Crystal, Symmetry, System, Functional, Remark, Highest optical phonon frequency at Γ [1/cm]
F6PdRu, R-3, -1% biaxial strain in the (0001) plane, r²SCAN, without LO-TO splitting, 580
As4CdGe2Zn, I-4, -, GGA-PBEsol, without LO-TO splitting, 264
GaN2Sc, R-3m, -2% uniaxial strain along [0001], GGA-PBEsol, without LO-TO splitting, 647
sinoite (N2OSi2), -, -, r²SCAN, without LO-TO splitting, 1087
Ba2BiO6Sc, R-3, "+2% biaxial strain in the (0001) plane, other dimensions held", GGA-PBEsol, without LO-TO splitting, 651
HgSTe3Zn3, P3m1, +0.8% biaxial strain in the (10-10) plane, GAM, without LO-TO splitting, 270
Sc2InN3, C2/m, -, PET-OMAD-S (machine-learned potential), without LO-TO splitting, 605
AlBInP3, P3m1, -, LDA, without LO-TO splitting, 711